r2SCAN predicts that a Ga atom (bonded to 4 O at 1.80 to 1.92 Å) in low-density a-InGaZnO₄ (ρ = 5.24 g/cm³) (pristine, quenched model 8) (remark: such values missed their lab check; a learned potential made the glass) has a quadrupole coupling C_Q of ⁷¹Ga of -18.6 MHz and a field-gradient asymmetry η of 0.68.